Ti5As2S [Pbam] by PET-MAD-S 1.6 (machine-learned potential) => volume per atom 15.6 Å^3/atom
Ti6NbMoCo4 [I4/mmm] by r2SCAN => volume per atom 14.1 Å^3/atom
CuZn2AlSe4 [Pm] by r2SCAN => volume per atom 22.3 Å^3/atom
K2Sb2STe3 [P1] by PET-OMat-S (machine-learned potential) => volume per atom 39.7 Å^3/atom
Ca2Cu [Pnma] by PET-OMat-S (machine-learned potential) => volume per atom 30.1 Å^3/atom
TiTa2C2 [C2/c] by PET-OMAD-S (machine-learned potential) => volume per atom 12.5 Å^3/atom
CaNi2In2 [C2/m] by MACE-MPA-0 (machine-learned potential) => volume per atom 20.8 Å^3/atom
Co3CuNi [Cm] by HSE06 (remark: doubtful: the cell isn't fully relaxed) => volume per atom 12.0 Å^3/atom